Sr3Ca5N4Se in Cm by WC (remark: doubtful: it includes the strain energy of another functional's geometry) → E$_{mix}$ (ref. Ca$_8$N$_4$Se and Sr$_8$N$_4$Se, both F$\bar{4}$3m) -19.68 meV/atom